Calculated properties

zircon (ZrSiO4), molybdenum at the silicon position / DFT-HSE06 / distance from the Mo atom to its nearest neighbour, O (charge -1): 1.91 Å / displacement of the Mo atom from the lattice site (charge -1): 0.00 Å / distance from the Mo atom to its nearest neighbour, O (charge -3): 1.98 Å / displacement of the Mo atom from the lattice site (charge -3): 0.67 Å / distance from the Mo atom to its nearest neighbour, O (charge -4): 1.99 Å / displacement of the Mo atom from the lattice site (charge -4): 0.75 Å
an O vacancy near the interface of HfO2/SiO2 on Si(110), 0.3 Å into the amorphous SiO2 from interface 2, the first interface of SiO2 with HfO2, at a site bonded to 1 Hf + 1 Si / TASK (remark: one site in one model; includes a wider rearrangement of the stack; not converged with the cell's size; the same calculation in HSE06 missed its lab check) / effective correlation energy U (charge +1): -2.04 eV
initially unpassivated tungsten (110) surface with bromine adsorbed to an areal density of 3.5 atoms/nm², A = 0.85 nm² per surface cell / r2SCAN+rVV10 (remark: from a provisional projection) / mean Br-W ICOHP (added Br bonded to 3 W): -2.03 eV / mean Br-W bond order ICOBI (added Br bonded to 3 W): 0.32
IrSi (Pnma), Bi migration by the vacancy mechanism, on Si's site, paired with a vacancy of Si, axes b < a < c / DFT-r2SCAN (remark: not checked against measurements) / solute-vacancy binding energy (positive if they attract): 0.71 eV
hydroxyl-terminated monoclinic HfO2 (-111) (terminal OH: 2.3 nm⁻², bridging OH: 2.3 nm⁻², H2O: 2.3 nm⁻²), N atom (in C6H19HfN3; bonded to H, 2 C and Hf; donating an H bond to O) of reacted Hf(NMe2)4 (split into C6H19HfN3 (with H from the slab, on Hf and O) and C2H7N (with H from the slab, with no bond to the surface)), at a coverage of 0.76/nm² / r2SCAN ΔSCF on r2SCAN+rVV10 geometries (remark: not checked against measurements; other products may be lower) / core-level N 1s binding-energy shift (relative to N bonded to 2 C and Hf in gaseous Hf(NMe2)4): 1.93 eV / initial-state part of the N 1s shift (relative to N bonded to 2 C and Hf in gaseous Hf(NMe2)4): 2.32 eV / final-state (screening) part of the N 1s shift (relative to N bonded to 2 C and Hf in gaseous Hf(NMe2)4): -0.39 eV
an extra Mg atom in borophosphosilicate glass with three B and two P to 14 Si, charge 0, mean over cells' lowest sites / DFT-r2SCAN (remark: this method missed its lab check; the glass is a bond-switching model) / distance from Mg to its nearest atom: 1.89 Å
the reaction SiH3CH3* → CH3* + SiH3* on Si-terminated TaSi2(10-12) precovered with 7.9 CH3 per nm², 1.53 nm² cell / rev-vdW-DF2 (remark: the layer has a lower arrangement that the search missed; the barrier may be too high, as the path starts above the reactants' lowest state; the surface itself rearranges; counts from the reactant's rearranged layer; the top may be too high, as its layer is in a higher form than the reactant's; further bonds break past the saddle) / C-Si distance in the transition state (breaking bond): 2.22 Å / magnitude of the transition state's imaginary frequency (rigid slab): 248 cm-1 / net Bader charge on the adsorbate in the transition state: -0.64 e / zero-point correction to the forward barrier: -0.04 eV
the aqueous cleavage of the Si-N bond of Si(NHSiH3)(OH)2-NHSiH3 (a cluster model of silicon nitride) by water (helped by NH3), 3 further explicit waters, etchant at 1 mol/L, associative path / PBE0-D3(BJ)/SMD//B3LYP-D4 (remark: this method missed its lab check; the change with temperature is unreliable; ωB97M-V's Si-N barriers are far below those from measured etch rates) / log10 of the Eyring rate per bond in s⁻¹ (80 °C, 1 mol/L of etchant): 1.9
chlorine substituting for oxygen in amorphous indium gallium zinc oxide (In:Ga:Zn = 4:2:3), O site, defect-free cell: d(O–Ga) = 1.82 Å, d(O–Zn) = 1.97, 2.02 Å, d(O–In) = 2.26 Å / DD-PBE0 (remark: a learned potential made the glass; not checked against measurements; one site in one model; one of its charges may have a lower form; includes a lasting rearrangement of the glass) / transition level below conduction band (+1/-1): -0.51 eV
neutral Si–N hydrolysis of Si(NH2)3-NH2 (Si3N4 cluster model) in water, associative route in pure H₂O, 2 explicit waters in addition to the reactants / ωB97M-V/SMD//B3LYP-D4 (remark: this method missed its lab check; ωB97M-V's Si-N barriers are far below those from measured etch rates) / gas-phase electronic part of the Gibbs energy barrier at 25 °C: 13.6 kJ/mol / continuum solvation part of the Gibbs energy barrier at 25 °C: 11.9 kJ/mol / zero-point part of the Gibbs energy barrier at 25 °C: 9.8 kJ/mol / thermal enthalpy part of the Gibbs energy barrier at 25 °C: -3.7 kJ/mol / entropic (-TΔS) part of the Gibbs energy barrier at 25 °C: 48.3 kJ/mol
amorphous oxide of Ga and Zn in the atomic ratio 1:2, Zn atom (bonded to 3 O; 2.13 Å from the defect) at an O vacancy holding two H (charge +2; as one H on metal and a hydroxyl; the missing O was bonded to 4 Zn; nearest metals Zn at 1.8 Å, Zn at 1.9 Å, Zn at 2.1 Å, Zn at 2.4 Å and Zn at 3.4 Å) / DFT-r2SCAN (remark: such values missed their lab check; a learned potential made the glass) / quadrupole coupling C_Q of ⁶⁷Zn: 46.2 MHz / field-gradient asymmetry η: 0.56
the gas-phase dissociation Sn(OEt)4 → Sn(OEt)3 + OEt / B2GP-PLYP-D3(BJ)//ωB97X-D3(BJ) (remark: not checked against measurements; a structure keeps a stray imaginary mode) / bond dissociation energy at 0 K: 3.23 eV
amorphous oxide of Ga and Zn in the atomic ratio 5:1, Ga atom (bonded to 4 O; 2.59 Å from the defect) at an O vacancy (charge 0; the missing O was bonded to 3 Ga; nearest metals Ga at 1.4 Å, Ga at 1.6 Å, Ga at 2.6 Å, Ga at 3.3 Å and Ga at 3.3 Å) / HSE06 on r2SCAN geometries (remark: such values missed their lab check; a learned potential made the glass; includes a lasting rearrangement of the glass) / quadrupole coupling C_Q of ⁷¹Ga: 20.5 MHz
isolated slab with 8 metal-atom layers built from bulk ferroelectric Pca21 ZrO2 in the (101) orientation, polar c axis, coverage of 3 HCl per 37 Å² on each face / one-shot HSE06 on r2SCAN+rVV10 orbitals and geometries (remark: not checked against measurements; includes the effect of the field from its faces' net charge; the bare film is only metastable; it may have no barrier to the lower form; only metastable) / energy change from the bare film (per HCl taken up, negative if favorable): -1.299 eV
(0001) surface of β-Si3N4 bearing 6.0 NH2 and 6.0 NH per square nanometer, band of the umbrella of CH3 bonded to O (2 modes per cell) at the reacting site after the step N-H* + Si(nPr)(OMe)3 → N-Si(nPr)(OMe)2* + MeOH, A_cell = 1.5 nm² / r2SCAN+rVV10 (remark: not checked against measurements; the product may have lower forms) / infrared intensity (per cell, field normal to the surface): 2.4 km/mol
reaction HCOOH* → HCO* + OH* on Ru(0001) precovered with 1.3 hfac per nm², 1.59 nm² cell, hfac: hexafluoroacetylacetonate / optB88-vdW//rev-vdW-DF2 (remark: not checked against measurements; an adsorbed state may be short-lived) / reaction energy (each species adsorbed separately): -0.30 eV
diffusion of the interstitial H along the Σ5 (210)[001] symmetric tilt grain boundary in rock-salt TiN / RPBE (remark: not checked against measurements) / migration barrier (along [001]): 0.69 eV / migration barrier (along [1-20]): 2.50 eV / migration barrier in the easiest direction minus the bulk's: 0.32 eV / migration barrier in the easiest direction minus the bulk's, plus the segregation energy: -2.18 eV
dangling bond on a Si atom back-bonded to three Si atoms, with Cl added, near the interface between Si2N2O and Si(001), depth in Si = 1.0 Å, relative to interface 2 / DFT-r2SCAN (remark: one site in one model; the site was built around H, so may be tight; a lower structure may be missing; not checked against measurements) / binding energy (positive if bound) relative to a free Cl atom (charge 0 before and after): 2.69 eV / binding energy (positive if bound) relative to a free Cl atom (Fermi level at the VBM of Si): 2.69 eV / binding energy (positive if bound) relative to a free Cl atom (Fermi level at mid-gap of Si): 2.69 eV / binding energy (positive if bound) relative to a free Cl atom (Fermi level at the CBM of Si): 2.60 eV
clean Si(001)-2×1, band of the Ge-C stretch of CH3 bonded to Ge (mixed with the twist of GeH2 bonded to C and Si; 2 modes per cell) at the reacting site after the step GeH3CH3(g) → GeH2CH3* + H* (at the two atoms of one dimer (bare Si and bare Si)), 2.4 nm² cell / r2SCAN+rVV10 (remark: the product may have lower forms) / mean length of the stretching bonds: 1.954 Å / Cartesian force constant between the bond's two atoms (along the bond): 12.4 eV/Å² / share of the named motion in the band: 46 %
cubic Y2O3 (Ia-3), Ca on Y's site next to Zr on Y's site, charge +1, spin 1/2, on the Y site with 6 O at a mean 2.28 Å and the Y site with 6 O at a mean 2.28 Å, about C1 symmetry, nucleus: O with 4 Y at 2.22 to 2.37 Å, 2.98 Å from the atom with the most spin / r2SCAN on HSE06 geometries (remark: in a test radical the isotropic part was over 25% off the all-electron value) / isotropic ¹⁷O hyperfine coupling a: -10.6 MHz / axial ¹⁷O hyperfine coupling b (A∥ = a + 2b): -11.1 MHz
Ti substituting for Ir at the Σ3 (112)[1-10] symmetric tilt grain boundary in CsCl-type IrAl, substituting on the most open Ir site, one solute atom per 0.88 nm² / DFT-r2SCAN (remark: not checked against measurements) / segregation energy from a substitutional site in bulk IrAl (negative if bound): -0.36 eV
the aqueous cleavage of the Hf-O bond of Hf(OH)3-OHf(OH)3 (a cluster model of HfO2) by acetic acid, 3 further explicit waters, etchant at 1 mol/L, a path on which the metal first binds the new group / ωB97M-V/SMD//B3LYP-D4 (remark: this method missed its lab check; includes the metal's uptake of water; the metal may hold too few waters; forms with a further bridge, which can be much lower, were left out) / Gibbs energy of the first transition state relative to the separated reactants (Hf-O forms, 25 °C): -84.2 kJ/mol
Zr diffusion along the coincidence-site-lattice interface between Rh(111) and O-terminated α-quartz SiO2(0001), coincidence-site match of 13:4 surface cells, θ = 13.9°, SiO2 strain -1.5%, -1.5% / DFT-r2SCAN (remark: this method missed its lab check; an idealized interface; metastable, as the host can rebuild around the defect) / segregation energy from its most stable site in bulk Rh (negative if bound): -3.61 eV
bare rutile TiO2(110), ordered monolayer of the phosphonic acid C12H11O3P (R-PO(OH)2 → RPO3H* + H*, R = biphenyl-4-yl, H* on a surface anion), 2.61 molecules per square nanometre, with 1 in the computational cell / optB88-vdW on rev-vdW-DF2 geometries (remark: not checked against measurements; sensitive to the slab's thickness) / reaction energy per molecule (from the uncoated surface and the gas, negative if favourable): -3.54 eV